First-principles data

According to HSE06, CsRbO (F-43m) has a computed bandgap of 1.34 eV. At the HSE06 level, LuCaCsF6 (#216) shows a computed bandgap of 9.15 eV.